DFT results

Crystal	Symmetry	Case	Theory	Remark	Result
rhombohedral CNTi2	R-3m, rhombohedral	neutral N vacancy (V_N), relative to the pure elements, supercell of 28 atoms	PET-OMat-S (machine-learned potential)	-	ΔEf 2.67 eV
rhombohedral Al3As3Ga2Sb2	R3m, rhombohedral	-	PET-OMat-S (machine-learned potential)	-	polycrystalline shear modulus in the Voigt-Reuss-Hill approximation 32.16 GPa; E_Hill 80.46 GPa; C11 99.20 GPa; C12 32.13 GPa; C13 27.16 GPa; C33 114.1 GPa
orthorhombic NbWMo intermetallic	Fmm2, orthorhombic	(010)-oriented surface, d_slab = 4.5 Å	r2SCAN	-	surface energy σ 2.89 J/m2
trigonal tin oxide (SnO2)	P3_221, trigonal	(0001)-oriented surface, d_slab = 6.3 Å	SCAN	doubtful: it includes the strain energy of another functional's geometry	surface energy σ 1.01 J/m2
rhombohedral CGeSiSn	R3m, rhombohedral	(11-20)-oriented surface, d_slab = 7.4 Å	WC	doubtful: it includes the strain energy of another functional's geometry	surface energy σ 1.25 J/m2
rhombohedral lanthanum silver oxide (LaAgO2)	R-3m, rhombohedral	-	PBE+D3(BJ)	-	theoretical band-gap energy 3.04 eV
monoclinic Ca6Cu3Al19Sn2 intermetallic	P2, monoclinic	well-separated dopants	PBEsol	-	average DOS within approximately ±0.4 eV of the Fermi level 0.292 states/eV per atom; pair association energy (negative favors association) 0.345 eV
trigonal S3SeSnTi	P3m1, trigonal	neutral Se antisite on the Sn site (Se_Sn), simulation box of 24 atoms	PBE0	-	theoretical largest spacing between adjacent energy levels near the Fermi level 1.275 eV; theoretical energy gap between occupied and unoccupied states 1.275 eV
monoclinic mercury zinc telluride (Hg2ZnTe3)	C2, monoclinic	neutral interstitial Li (Li_i), simulation box of 24 atoms	PBEsol	-	maximum displacement of a host atom from its unrelaxed position 0.602 angstrom
orthorhombic titanium iron boride (TiFeB2)	Pmn2_1, orthorhombic	(100)-oriented surface, d_slab = 9.1 Å	PBE	not the ground state	average DOS within approximately ±0.2 eV of the Fermi level 0.584 states/eV per atom; electron spin polarization in an energy window around EF -6.77 %; largest atomic spin magnetic moment 1.103 Bohr magnetons
rhombohedral GeSb2SeTe3	R3m, rhombohedral	-	vdW-DF-cx	doubtful	effective mass of electrons 0.12 m_e
tetragonal barium zirconium lead oxide (Ba2ZrPbO6)	P4/mmm, tetragonal	-	mBJ	-	effective mass of electrons 0.23 m_e